DFT results

SevenNet-l3i5 (machine-learned potential) predicts that YIn2AlN4 (Pm) has a G<sub>H</sub> of 49.01 GPa, an E<sub>Hill</sub> of 131.1 GPa, a polycrystalline Poisson's ratio ν (Hill average) of 0.338, a longitudinal wave speed c<sub>L</sub> in a polycrystal of 6.003 km s⁻¹, a transverse elastic wave velocity in the polycrystal of 2.971 km s⁻¹ and a Debye temperature from elastic constants of 402.5 K.